First-principles data

compound & symmetry & system & theory & remark & result \\
\hline
non-crystalline In–Ga–Zn oxide with [In]:[Ga]:[Zn] = 5:1:3 & - & O atom (bonded to 2 In and 2 Zn at 1.93 to 2.30 Å), quenched structure 6, no defects & r²SCAN with semicore states & such values missed their lab check; a learned potential made the glass & quadrupole coupling C_Q of ¹⁷O 2.65 MHz \\
OsAl & Pm-3m & Pt migration by the vacancy mechanism, on Al's site, paired with a vacancy of Al, rich limits set by the pure elements or spontaneous vacancies, ignoring other compounds & RPBE on r²SCAN geometries & the same calculation in r2SCAN missed its lab check; a lower, disordered structure isn't counted; an upper bound; diffusion in real samples may be far faster & activation energy of diffusion with equilibrium vacancies (Os-rich) 5.37 eV; activation energy of diffusion with equilibrium vacancies (Al-rich) 6.10 eV \\
α-Al2O3 & R-3c & Ca on Al's site next to Hf on Al's site, charge +1, spin 1/2, about C1 symmetry, nucleus: O with 4 Al at 1.84 to 1.98 Å, 2.79 Å from the atom with the most spin & r²SCAN on HSE06 geometries & in a test radical the isotropic part was over 25% off the all-electron value & isotropic ¹⁷O hyperfine coupling a -4.88 MHz; axial ¹⁷O hyperfine coupling b (A∥ = a + 2b) -5.44 MHz \\
O vacancy with 2 N in place of 2 O beside it near the interface of orthorhombic HfO2(100) on amorphous SiO2 & - & at a depth of 0.7 Å in orthorhombic HfO$_{2}$, measured from interface 1 & HSE06 hybrid DFT & one site in one model; the defect moves or rebonds away from this site & net spin moment (charge state -2) 0.00 μB \\
ScAl7N8 & Cm & Ag on Al's site, an ordered alloy, on the 2a site with 4 N neighbours at a mean 1.91 Å & HSE06 hybrid DFT & - & distance from the Ag atom to its nearest neighbour, N (charge +4) 2.05 Å; displacement of the Ag atom from the lattice site (charge +4) 0.70 Å; distance from the Ag atom to its nearest neighbour, N (charge +3) 2.08 Å; displacement of the Ag atom from the lattice site (charge +3) 0.75 Å; distance from the Ag atom to its nearest neighbour, N (charge +1) 2.10 Å; displacement of the Ag atom from the lattice site (charge +1) 0.06 Å \\
hydroxyl-covered anatase TiO$_{2}$(001) with a terminal OH density of 4.7 × 10¹⁴ cm⁻² & - & surface O atom (bonded to 2 Ti, and to Hf of the adsorbate; 1.3 Å below the adsorbate-free surface's top heavy atom; one of 2 alike) beside intact adsorbed HfBr4, coverage = 0.78/nm2 & r²SCAN on r²SCAN+rVV10 geometries & the real surface's full reconstruction is left out & Bader charge of O (ground state) -1.19 e; Bader charge of O (with the core hole, counting its charge) -0.77 e \\
wurtzite GaN & P63mc & As on N's site next to Fe on Ga's site, charge +1, spin 2, about C3v symmetry, nucleus: Ga with 4 N at 1.94 to 2.00 Å, 4.66 Å from the atom with the most spin & r²SCAN on HSE06 geometries & may be spin-contaminated; the isotropic part lacks core polarization; in a test radical the isotropic part was over 25% off the all-electron value & isotropic ⁶⁹Ga hyperfine coupling a 1.94 MHz; axial ⁶⁹Ga hyperfine coupling b (A∥ = a + 2b) 0.52 MHz \\
Si$_{0.5}$Ge$_{0.5}$(100)-2×1:H (one per dimer atom) after H→Cl exchange at 0.8 per nm² & - & recoil ejection of Cl from the surface, single recoil event of 4.978 eV, outermost Cl knocked outward at 0° to the surface normal, 1 Cl-Si bond to the substrate, 1.22 nm² supercell at 0 K & r²SCAN molecular dynamics & - & rise of the Cl (at 10.2 fs) 0.51 Å; rise of the Cl (at 22.52 fs) 1.04 Å; rise of the Cl (at 35.72 fs) 1.51 Å; rise of the Cl (at 53.32 fs) 2.00 Å; rise of the Cl (at 77.52 fs) 2.54 Å \\
zinc-blende InP & F$\bar{4}$3m, no. 216 & substitutional Cr on the In site, uncharged, 3 unpaired e⁻ & DFT (PBEsol) & its small supercell probably lowers the symmetry; rough, as its electronic state depends on the k-points; sensitive to a small gap between the defect's levels & stretching force constant between Cr and P (the 4 nearest P) 6.0 eV/Å² \\
bare Ir(111) & - & ordered monolayer of the thiol C11H24S (R-SH → RS* + ½ H2, R = undecyl), 4.49 molecules per nm², 2 per cell & BEEF-vdW on rev-vdW-DF2 geometries & not checked against measurements & work function of the uncoated surface 5.72 eV \\
HfZrO$_{4}$ & Pc, no. 7 & substitutional Y on the Zr site next to substitutional N on the O site, polar orthorhombic phase, Hf and Zr in alternate (001) planes, charge +1, spin 1/2, on the O site with 2 Hf and 1 Zr at a mean 2.11 Å, about C1 symmetry, nucleus: Zr with 7 O at 1.99 to 2.26 Å, 2.99 Å from the atom with the most spin & DD-PBE0 on HSE06 geometries & the isotropic part lacks core polarization & axial ⁹¹Zr hyperfine coupling b (A∥ = a + 2b) -1.39 MHz \\
Nb & Im-3m & in shear on (110) along [001], other stresses relaxed & r2SCAN meta-GGA & the structure may change to another form before the highest stress & distance between the Nb-Nb neighbours that the load stretches most (at 21% shear strain) 3.195 Å; distance between the Nb-Nb neighbours that the load stretches most (at 24.5% shear strain) 3.259 Å; distance between the Nb-Nb neighbours that the load stretches most (at 28% shear strain) 3.328 Å; distance between the Nb-Nb neighbours that the load stretches most (at 31.5% shear strain) 3.396 Å \\